First-principles data

crystal; symmetry; system; functional; remark; result
Gd1 La6 Se8; Fm-3m, cubic; -; DFT (r2SCAN); -; "spin polarisation near the Fermi level -8.10 %; shear modulus (Hill average) 34.11 GPa; Young's modulus (Hill average) 86.52 GPa; elastic constant C11 150.1 GPa; elastic constant C12 18.37 GPa; elastic constant C44 21.24 GPa"
Cs1 F6 Mn1; R-3m, rhombohedral; using the CsReF6 cell parameters; DFT-PBEsol; -; "spin polarisation near the Fermi level 100 %; largest spin moment on one atom 1.623 μB"
CeCuIn2; Cmcm; -; DFT-PBEsol; -; "spin polarisation near the Fermi level 81.12 %; largest spin moment on one atom 0.699 μB"
C2 Cr2 N3 Ti3; I4mm, tetragonal; under an applied pressure of 4 GPa; DFT-PBEsol; doubtful; spin polarisation near the Fermi level 1.44 %
Ni2 Rh5; I4/mmm, tetragonal; under an applied pressure of 8 GPa; DFT-PBEsol; doubtful; spin polarisation near the Fermi level -10.80 %
Al1 Eu2 Zn7; P-4m2, tetragonal; ε_[110] = +1%, uniaxial; hybrid DFT (HSE06); -; "spin polarisation near the Fermi level -1.88 %; largest spin moment on one atom 6.997 μB; energy relative to the unstrained cell 0.315 meV/atom; uniaxial stress, positive in tension 0.458 GPa"
Al5 Co2 Ni2 Pt1; R3m, rhombohedral; -; DFT (r2SCAN); doubtful; "spin polarisation near the Fermi level -1.04 %; largest spin moment on one atom 1.267 μB"
Ti5Co4Al; P4/mmm; -3% biaxial strain in the (110) plane; DFT-PBEsol; -; "spin polarisation near the Fermi level 2.59 %; largest spin moment on one atom 0.571 μB; mean in-plane stress, positive in tension -7.383 GPa"